r2SCAN+rVV10 run on AuIn6Bi2 [#10] finished: unscreened plasma energy of free electrons = 4.44 eV, least unscreened plasma energy over polarisations = 3.59 eV, lowest plasmon = 11.02 eV, plasmonic quality −ε1/ε2 at 633 nm = 0.46, sunlight absorbed by an opaque piece = 31 %, daylight through a 10 nm film = 15 %
r2SCAN run on LaCoSi3 [#65] finished: electrons per atom (filled shells, La 5d) = 2.4, band centre from the Fermi level (filled shells, La 5d) = -2.76 eV, electrons per atom (filled shells, La 4f) = 0.2, band centre from the Fermi level (filled shells, La 4f) = -1.91 eV, electrons per atom (filled shells, Co 3d) = 8.0, band centre from the Fermi level (filled shells, Co 3d) = -1.76 eV
r2SCAN+rVV10 run on LiTlPbCl4 [P21/m] finished: distance to the next valence band = 0.00 eV
r2SCAN run on TiBiSb [Fmmm] finished: absorption of a small sphere in water (400 to 700 nm) = 8.1 μm²/μm³, absorption of a small sphere in water (700 to 1350 nm) = 2.8 μm²/μm³
r2SCAN run on MgIrP [Pnma] finished: nearest neighbours (Ir–P) = 2.35 Å, nearest neighbours (Mg–P) = 2.70 Å
r2SCAN+rVV10 run on Sr2Bi2Se5 [#164] finished: volume = 29.7 Å³/atom
r2SCAN+rVV10 run on PuO2(IO3)2 [P21/c] finished: magnetisation = 0.14 T
r2SCAN run on Tm5Ir2 [C2/c] finished: resistivity times mean free path along worst axis = 40.9 ×10⁻¹⁶ Ω m²